Calculated properties

rev-vdW-DF2 run on adsorbed COOH on Ru(10-15) with preadsorbed O at 8.9 atoms/nm², cell cross-section 1.35 nm^2 (remark: the search may have missed a lower arrangement of the layer) finished: q_Bader(ads) = -0.15 e, work-function difference between the surface with and without the adsorbate = 0.05 eV, upper end of the adsorbate's harmonic vibrational spectrum = 3498 cm^-1
rev-vdW-DF2 run on NO adsorbed on Ir(111) with a precoverage of 2.9 PF3 nm⁻², cell cross-section 1.03 nm^2 finished: q_Bader(ads) = -0.52 e, work-function difference between the surface with and without the adsorbate = 0.09 eV, upper end of the adsorbate's harmonic vibrational spectrum = 1449 cm^-1
rev-vdW-DF2 run on atomic H adsorbed on Al-terminated RuAl(100) precovered with 2.5 (EtCp) per nm², 1.61 nm² cell (remark: the layer rearranges into a higher form than its reference, and a lower one may exist; the search may have missed a lower arrangement of the layer) finished: q_Bader(ads) = -0.42 e, work-function difference between the surface with and without the adsorbate = 0.06 eV, upper end of the adsorbate's harmonic vibrational spectrum = 1821 cm^-1
rev-vdW-DF2 run on SiH3 adsorbed on the (111) surface of rhodium precovered with 1.3 hfac per nm², 1.57 nm² cell, hfac: hexafluoroacetylacetonate finished: q_Bader(ads) = 0.83 e, work-function difference between the surface with and without the adsorbate = -0.15 eV, upper end of the adsorbate's harmonic vibrational spectrum = 2155 cm^-1
rev-vdW-DF2 run on Co(CH3N(CH2)CH2CH2N(CH3)CH3) adsorbed on Al/Co-terminated CoAl(110) precovered with 4.4 AlCl per nm², cell cross-section 0.91 nm^2 finished: q_Bader(ads) = 0.32 e, work-function difference between the surface with and without the adsorbate = -1.72 eV, upper end of the adsorbate's harmonic vibrational spectrum = 3069 cm^-1
rev-vdW-DF2 run on Al(dmap) adsorbed on Al-terminated NiAl(100), dmap: 1-dimethylamino-2-propoxide finished: q_Bader(ads) = -0.36 e, work function shift on adsorption at 1 adsorbate per 1.0 nm² = -1.76 eV, upper end of the adsorbate's harmonic vibrational spectrum = 3037 cm^-1
r2SCAN+rVV10 run on AsH3 adsorbed at the bare (110) facet of GaAs, associative (non-dissociative) adsorption at 0.74 nm⁻² finished: total Bader charge summed over the adsorbate atoms, net of nuclear charge = 0.13 e, adsorption-induced change in vacuum level, ΔE_vac = -0.49 eV